First-principles data

Formula & Symmetry & Method & G$_H$ [GPa] & E$_{VRH}$ [GPa] & Maximum zone-centre vibrational frequency of the computational cell [cm^-1] & Mixing energy relative to MgCdTe$_2$ and MgZnTe$_2$ in the R3m structure [meV/atom] & Hill-averaged Poisson ratio & Polycrystalline P-wave velocity [km s⁻¹] \\
\hline
CdZn$_2$Mg$_3$Te$_6$ & Cm, monoclinic & PET-OMat-S (machine-learned potential) & 14.73 & 38.91 & 252.1 & -2.055 & 0.320 & 3.511 \\